{"formula": "Zr2TiGeO8", "sg": "#65", "case": "(100) surface, slab thickness = 9.9 Å", "xc": "r²SCAN+D3(BJ)", "CBM depth below vacuum [eV]": 6.33}
{"formula": "In4GaTe3Se2", "sg": "#166", "case": "(11-20) surface, slab thickness = 6.3 Å", "xc": "r²SCAN", "work function [eV]": 4.65}